optB88-vdW on rev-vdW-DF2 geometries gives an ordered monolayer of the carboxylic acid C13H10O2 (R-COOH → RCOO* + ½ H2, R = biphenyl-4-yl) on bare Ru(0001) surface (3.17 molecules per square nanometre, with 1 in the computational cell) (remark: this kind of calculation missed its lab check; such changes were mostly too negative; noisy by about 0.05 eV) a ΔWF upon coating of -1.46 eV.
DFT-r2SCAN gives an O atom (bonded to 2 Ga and 1 Zn; 3.19 Å from the defect) at interstitial H (charge -1; as a hydroxyl; nearest metals Ga at 2.3 Å, Zn at 2.4 Å, Ga at 2.5 Å, Ga at 2.6 Å and Ga at 2.7 Å) in amorphous GaZnO_x (Ga/Zn = 5/1) (remark: not checked against measurements; a learned potential made the glass; metals trap two of the electrons, and in HSE06 such forms are almost never as stable as charge +1; includes a lasting rearrangement of the glass; without the cell's charged background, about 0.2 eV higher per unit of positive charge; with the core hole its sign may differ) an O 1s binding energy shift in the initial-state approximation, relative to the O mean in the pristine film of -0.44 eV and an initial-state ΔBE(O 1s) vs. the same atom without the defect of 0.07 eV.
DFT-r2SCAN gives a Ga atom (bonded to 4 O; 3.96 Å from the defect) at interstitial H (charge -1; as H on metal; nearest metals In at 1.8 Å, In at 2.8 Å, Ga at 3.0 Å, Zn at 3.2 Å and In at 3.3 Å) in amorphous InGaZnO4 of low density (5.24 g/cm³) (remark: not checked against measurements; a learned potential made the glass; usually not the lowest form at this charge; includes a lasting rearrangement of the glass; without the cell's charged background, about 0.2 eV higher per unit of positive charge; with the core hole its sign may differ) a Ga 1s binding energy shift in the initial-state approximation, relative to the Ga mean in the pristine film of 0.02 eV and an initial-state ΔBE(Ga 1s) vs. the same atom without the defect of -0.12 eV.
ωB97M(2)//PBE0-D3(BJ) predicts that the gas-phase reaction BMe2(OMe) → BHMe2 + HCHO (remark: not checked against measurements) has a ΔH^‡(298 K), single step of 248.7 kJ/mol.
DFT-HSE06 predicts that Y on Sn's site in rutile SnO2 (space group P42/mnm) has a d_min(Y–O), q = +1 of 2.09 angstrom, a displacement of Y from the lattice site in charge state +1 of 0.42 angstrom, a d_min(Y–O), q = 0 of 2.12 angstrom, a displacement of Y from the lattice site in charge state 0 of 0.17 angstrom, a d_min(Y–O), q = -1 of 2.18 angstrom and a displacement of Y from the lattice site in charge state -1 of 0.00 angstrom.
B2GP-PLYP-D3(BJ)//ωB97X-D3(BJ) gives electron-impact cracking of GeOI gas to GeI⁺ + O + 2e⁻ (remark: not checked against measurements) a thermochemical onset at 0 K of 11.21 eV.
harmonic transition-state theory on rev-vdW-DF2 predicts that the reaction SiCl2CH3* → SiClCH3* + Cl* on Si-terminated Mo3Si(110) (remark: this method missed its lab check on barriers) has a base-10 logarithm of the forward reaction rate constant in s⁻¹ at 200 °C of 10.2, a base-10 logarithm of the forward reaction rate constant in s⁻¹ at 300 °C of 10.6, a base-10 logarithm of the forward reaction rate constant in s⁻¹ at 400 °C of 10.9 and a base-10 logarithm of the per-site reverse rate constant in s⁻¹ at 300 °C and unit coverages of 10.7.
r²SCAN+rVV10 gives a shorted capacitor of polar (Pca21) HfO2 (111) between W-ended WN(0001) electrodes (6 cation planes thick, NiAs-type WN strained to fit the film, abrupt single-domain model, polarization counted from cubic fluorite) (remark: not checked against measurements) a mean out-of-plane polar shift between the cation and anion sublattices in the bulk of 0.17 angstrom.
DFT-r2SCAN gives the Σ89 (994)[1-10] symmetric tilt grain boundary in bcc Ta (remark: not checked against measurements; may depend on the cell's size) a work of separation per unit area of 4.34 J/m^2.
B3LYP-D4/C-PCM predicts that the third transition state in the aqueous cleavage of the Ge-O bond of Ge(OH)3-OH by H2O2 (keeping its O-O bond) (3 further explicit waters, etchant at 1 mol/L, associative path; at this point: Ge-O breaks) has a Ge–O distance to the leaving group of 2.755 angstrom and an imaginary-mode frequency νi (magnitude) of 65 cm^-1.
ωB97M-V/C-PCM//B3LYP-D4 predicts that the aqueous cleavage of the Si-N bond of Si(NH2)2(OH)-NHSiH3 (a cluster model of silicon nitride) by NH2OH (by its O) (3 further explicit waters, etchant at 1 mol/L, associative path) (remark: this method missed its lab check; in ωB97M-V/SMD it lies below a neighboring minimum, so is no barrier from that side) has a free energy of the hydrogen-transfer transition state TS2 with respect to the isolated reactants at 25 °C of 33.0 kJ/mol.
r²SCAN+rVV10 gives octafluorocyclobutane adsorbed on amorphous Al2O3 with 7.2 OH per nm² (molecularly adsorbed at 0.90 per nm²) (remark: one small patch, and a learned potential made the glass; the surface is metastable, as it has a lower form; a bond of the surface opens) a surface deformation energy of 0.02 eV, a molecular deformation energy on adsorption of 0.03 eV, an interaction energy (E_int) of the distorted fragments, adsorbate and surface of -0.81 eV and a non-local dispersion part of the adsorption energy of -0.39 eV.